First-principles data

Q: What does DFT-PBEsol give for InScO3 (C2/m)?
A: The formation energy is -2.6 eV per atom.

Task: estimate the PET-OMat-S (machine-learned potential) result for the (11-20) facet of magnesium germanium nitride (#156) (9.6 Å slab).
Answer: surface energy 1.1 J/m²

Q: What does PET-OMat-S (machine-learned potential) give for the neutral barium vacancy (VBa) in BaTaO3 (#221) (relative to the pure elements, supercell of 35 atoms)?
A: The formation energy is 1.1 eV.

Task: estimate the PBE+D3(BJ) result for a sheet of MoSeTe (R3m) (1 layer) (remark: doubtful).
Answer: electron affinity 4.1 eV

Q: What does PW91 give for a neutral native chromium interstitial (Cr_i) in CrFeO3 (#148) (supercell size: 40 atoms)?
A: The net spin moment of the cell is 10 μB and the largest spin moment on one atom is 3.761 μB.

Q: What does DFT (LDA) give for a two-dimensional crystal of SnSSe (#11) (2 ML) (remark: doubtful)?
A: The electron effective mass is 0.32 electron masses.

Task: estimate the DFT (LDA) result for Fe3Pt4Ni5 (Pmmm).
Answer: density of states within about 0.4 eV of the Fermi level 1.003 states/eV per atom, spin polarisation near the Fermi level -52.97 % and largest spin moment on one atom 3.034 μB

Q: What does rSCAN give for K2PdBrCl3 (#38) (remark: doubtful)?
A: The hole mass (harmonic mean over directions) is 3.429 m_e.

Task: estimate the DFT-PBEsol result for the neutral molybdenum vacancy (VMo) in WMo2C3 (#187) (relative to the pure elements, supercell of 24 atoms).
Answer: formation energy 6.4 eV

Task: estimate the DFT-PBEsol result for the (100) facet of WMoN2 (#58) (7.3 Å slab) (remark: doubtful: it includes the strain energy of another functional's geometry).
Answer: surface energy 2.5 J/m²

Q: What does vdW-DF-cx give for MnNiP (P-62m)?
A: The density of states within about 0.4 eV of the Fermi level is 0.659 states/eV per atom, the spin polarisation near the Fermi level is -46.99 % and the largest spin moment on one atom is 2.283 μB.

Q: What does DFT-PBEsol give for the (100) facet of BaSrSi4 (#119) (6.7 Å slab)?
A: The surface energy is 0.9 J/m².